Task: estimate the r2SCAN+rVV10 result for the reaction OH* + H2O2 → OOH* + H2O (surface group's replacement) on hydroxylated α-Al2O3(0001), with 15.3 bridging OH per nm² (1.37 nm² cell) (remark: the product isn't quite the equation's).
Answer: highest occupied level of the slab (after the step, with any gaseous product gone, relative to vacuum) -5.39 eV, lowest unoccupied level of the slab (after the step, with any gaseous product gone, relative to vacuum) -0.97 eV and change in the cell's outward dipole (after the step, with any gaseous product gone, from the surface before the step) -0.15 e Å

Task: estimate the PBEsol on HSE06 geometries result for the H_{i}-N_{O} associate in cubic yttrium sesquioxide (charge -1, spin 1/2, about C1 symmetry, nucleus: Y with 5 O at 2.24 to 2.39 Å, 1 N at 2.43 Å and 1 H at 2.53 Å, with the most spin) (remark: hardly checked against measurements for such a metal; this charge is never the stable one; the orbital term is left out, and may be large; the isotropic part lacks core polarization).
Answer: isotropic ⁸⁹Y hyperfine coupling a -29.8 MHz and axial ⁸⁹Y hyperfine coupling b (A∥ = a + 2b) -3.23 MHz